First-principles data

Within DFT-r2SCAN, a neutral B vacancy (VB) (4-fold site) in IrB3 (space group P63/mmc) (in the iridium-rich limit, using a cell of 32 atoms) is found to have a formation enthalpy of 0.40 eV.
A neutral In-on-Sc antisite (site 2 of 2) in MgSc4In3 (space group Pmma) (32-atom cell, from the pure elements) was studied in r²SCAN+D3(BJ)-ATM+SOC (remark: doubtful: it includes the strain energy of another functional's geometry), where its formation enthalpy equals 0.66 eV.
A neutral P antisite on the In site (PIn) (site 2 of 2) in ordered In0.5Al0.5P0.25As0.75 (space group P3m1) (32 atoms per supercell, pure elements as reference) was studied in AM05 (remark: doubtful: it includes the strain energy of another functional's geometry), where its formation enthalpy equals 1.73 eV.
A neutral Zr antisite on the Si site (ZrSi) (site 2 of 3) in Zr2PtNi3Si4 (space group P-4m2) (40 atoms per supercell, pure elements as reference) was studied in SevenNet-l3i5 (machine-learned potential), where its formation enthalpy equals 1.53 eV.
A neutral Bi interstitial in FeBi2F8 (space group C2/m) (33-atom cell, from the pure elements) was studied in DFT-PBEsol, where its formation enthalpy equals 3.01 eV.
A neutral Se antisite on the Te site (SeTe) in ordered Cd0.75Hg0.25Se0.75Te0.25 (space group P3m1) (32 atoms per supercell, pure elements as reference) was studied in AM05 (remark: doubtful: it includes the strain energy of another functional's geometry), where its formation enthalpy equals -0.30 eV.
A neutral N vacancy (site 1 of 4) in Ta3Cr5N4 (space group P4mm) (48-atom cell, from the pure elements) was studied in DFT-r2SCAN (remark: doubtful), where its formation enthalpy equals 2.72 eV.
Within r²SCAN+D4, neutral interstitial H (H(i)) in Sr2TeBr2 (space group R-3m) (35 atoms per supercell, pure elements as reference) is found to have a formation enthalpy of 1.76 eV.
Within HSE06+D3(BJ), a neutral Te vacancy (VTe) (next to 1 In) in BiInTe3 (space group P-1) (30 atoms per supercell, pure elements as reference) (remark: doubtful: it includes the strain energy of another functional's geometry) is found to have a formation enthalpy of 1.07 eV.
A neutral Ni vacancy (VNi) (next to 4 Co, 4 Ni and 4 Pt) in FeCo2PtNi4 (space group P4mm) (32 atoms per supercell, pure elements as reference) was studied in optPBE-vdW (remark: doubtful: it includes the strain energy of another functional's geometry), where its formation enthalpy equals 1.16 eV.
A neutral In interstitial (In(i)) in ordered InP0.625As0.375 (space group P3m1) (48 atoms per supercell, pure elements as reference) was studied in DFT-r2SCAN (remark: doubtful), where its formation enthalpy equals 2.67 eV.
A neutral Si vacancy (VSi) in TaTi5C4Si2 (space group P-3m1) (48 atoms per supercell, pure elements as reference) was studied in DFT-r2SCAN, where its formation enthalpy equals 2.03 eV.
A neutral S vacancy (VS) (site 7 of 7) in ordered Mg0.5Zn0.5S0.875Se0.125 (space group Pm) (32 atoms per supercell, pure elements as reference) was studied in DFT-PBEsol, where its formation enthalpy equals 3.94 eV.
A neutral La interstitial in La3Ru2Sn7 (space group P2/m) (24-atom cell, from the pure elements) was studied in rMS-RPBEl (remark: doubtful: it includes the strain energy of another functional's geometry), where its formation enthalpy equals 2.68 eV.
A neutral S antisite on the Mo site (SMo) in TiMo2TaS8 (space group P-6m2) (36 atoms per supercell, pure elements as reference) was studied in r²SCAN+rVV10 (remark: doubtful), where its formation enthalpy equals 5.75 eV.
Within DFT-HSE06, a neutral Cu antisite on the Y site (CuY) (14-fold site) in Y6CuBi2 (space group P31m) (27 atoms per supercell, pure elements as reference) (remark: doubtful: it includes the strain energy of another functional's geometry) is found to have a formation enthalpy of 0.92 eV.
A neutral Bi antisite on the Ag site (BiAg) (site 5 of 7) in AuAg14Bi (space group Amm2) (32 atoms per supercell, pure elements as reference) was studied in BLYP (remark: doubtful: it includes the strain energy of another functional's geometry), where its formation enthalpy equals 1.32 eV.
A neutral Ga vacancy (VGa) in BaAu2AgGa (space group I-4m2) (25 atoms per supercell, pure elements as reference) was studied in MACE-MPA-0 (machine-learned potential), where its formation enthalpy equals 0.71 eV.
A neutral Na vacancy (VNa) (site 1 of 2) in Na2SrPbCl6 (space group R3) (40 atoms per supercell, pure elements as reference) was studied in vdW-DF2 (remark: doubtful: it includes the strain energy of another functional's geometry), where its formation enthalpy equals 4.90 eV.
Within r²SCAN+D4, a neutral Zn vacancy in Cd3ZnSe4 (space group Amm2) (32-atom cell, from the pure elements) is found to have a formation enthalpy of 3.76 eV.
A neutral Al antisite on the As site (AlAs) (site 2 of 3) in InAl5N3As3 (space group Cm) (36 atoms per supercell, pure elements as reference) was studied in DFT-PBEsol, where its formation enthalpy equals 2.23 eV.
Neutral interstitial Cu (Cu(i)) in ordered Ge2.5Si4.5C (space group Pmm2) (32 atoms per supercell, pure elements as reference) was studied in DFT-r2SCAN, where its formation enthalpy equals 1.80 eV.
Within r²SCAN+D3(BJ), a neutral Ga vacancy (VGa) in Mg2Ga2S5 (space group P-3m1) (36 atoms per supercell, pure elements as reference) is found to have a formation enthalpy of 5.33 eV.
A neutral H interstitial in AgCuSnTe3 (space group P21/m) (24-atom cell, from the pure elements) was studied in r²SCAN+rVV10 (remark: doubtful: it includes the strain energy of another functional's geometry), where its formation enthalpy equals 0.36 eV.